Calculated properties

hafnon (hafnium(IV) silicate), B–Al defect pair (B_Si–Al_Si), charge -1, spin 1/2, about Cs symmetry, nucleus: Hf with 8 O at 2.07 to 2.31 Å, 2.31 Å from the atom with the most spin by HSE06 => net spin on the atom (in its Voronoi cell) -0.007 electrons, net p spin on the atom (in its PAW sphere) -0.001 electrons, net d spin on the atom (in its PAW sphere) -0.007 electrons
bare (110)-oriented W, band of the Hf-Cl stretch of Cl bonded to Hf and W (one mode per cell) at the reacting site after the step HfCl4 → HfCl3* + Cl*, 1.1 nm² cell by PBEsol (remark: such values missed their lab check in r2SCAN+rVV10; the product may have lower forms) => harmonic wavenumber 302 cm-1
monoclinic ZrO2 (P21/c), As on O's site, on the O site with 3 Zr neighbours at a mean 2.09 Å, net spin 1 μB at charge +2 and 0 μB at charge +1 by HISS (remark: it has rearranged away from the named sites; one charge is never the lowest (negative U); such values missed their lab check) => emission width at 0 K (electron capture at charge +2) 0.42 eV
the reaction CH3CH(CH3)OH* → CH3CH(CH3)O* + H* on Ru(0001) precovered with 1.3 dmpd per nm², 1.59 nm² cell, dmpd: 2,4-dimethylpentadienyl by harmonic transition-state theory on r2SCAN+rVV10//rev-vdW-DF2 (remark: the same calculation in rev-vdW-DF2 missed its lab check on clean surfaces' barriers; any barrier to entering the layer is left out; may be too fast, as any rise to the separated fragments isn't counted) => log10 of the reaction probability per collision from the gas (300 °C, if the layer doesn't block it) -0.1
6 ML WSe2 with layer sequence (AbA)(BcB)(CaC)(AbA)(BcB)(CaC), sites lettered from the bottom, anions in capitals by optB86b-vdW (remark: not checked against measurements; sensitive to the choice of valence shells) => interlayer binding energy (per interface) 24.85 meV/Å²
antipolar Pbca-Hf0.5Zr0.5O2 with 12.5% of the host cations replaced by yttrium and 3.12% of the oxygen sites left vacant to compensate, clamped to the polar phase's (111) plane at 0% biaxial strain, in its own lowest orientation, one quasi-random Hf14Zr14Y4O62 cell by r2SCAN+rVV10 (remark: not checked against measurements) => shortest edge of the pseudocubic cell 5.064 Å, middle edge of the pseudocubic cell 5.132 Å, longest edge of the pseudocubic cell 5.237 Å
gaseous InMe(iPr), name: isopropyl(methyl)indium by binary-encounter-Bethe (BEB) theory on G0W0 levels//ωB97X-D3(BJ) (remark: not checked against measurements) => total electron-impact ionization cross section at 50 eV 16.9 Å², total electron-impact ionization cross section at 70 eV 17.6 Å², total electron-impact ionization cross section at 100 eV 17.0 Å², total electron-impact ionization cross section at 200 eV 13.4 Å², total electron-impact ionization cross section at 500 eV 7.92 Å², total electron-impact ionization cross section at 1000 eV 4.83 Å²
Ge-Si bond breaking by H2O, with assistance from NH3, in the water-solvated GeH2(SiH3)-SiH3 cluster model of SiGe, 3 further explicit waters, etchant at 1 mol/L, direct path with no adduct by LC-ωPBE-D3(BJ)/SMD//B3LYP-D4 (remark: this method missed its lab check; the change with temperature is unreliable; ωB97M-V's barriers for Ge and SiGe are far above those from measured etch rates) => log10 of the Eyring rate per bond in s⁻¹ (80 °C, 1 mol/L of etchant) -12.2